Simulation summary

Formula	Case	Theory	Remark	Transition-state energy relative to the isolated neutral passivated site and gas-phase H2O [eV]
an As dangling bond (backed by one As, one Ga and one In) near the interface of Al2O3 on As-terminated In0.5Ga0.5As(001)	1.3 Å into the In0.5Ga0.5As from interface 1, the upper As-terminated (001) face of In0.5Ga0.5As against Al2O3, total charge 0, reaction: As-H + H2O → As-OH + H2	r²SCAN+rVV10	one path at one site in one model; an end point may not be fully relaxed; more than one step, with one saddle converged; not checked against measurements	0.98
DB_Si (Ge2O back-bond configuration) near the Si0.75Ge0.25(001)/SiO2/HfO2 interface (Si0.75Ge0.25 at the in-plane lattice constant of Si)	0.4 Å into the Si0.75Ge0.25 from interface 4, the lower (001) face of Si0.75Ge0.25 against SiO2, total charge 0, reaction: among the atoms of Si-Cl + H2O, a step that breaks Si-Cl and forms Si-O, Hf-Cl and Cl-H	r²SCAN+rVV10	one path at one site in one model; a more direct path may be much lower; not checked against measurements	0.29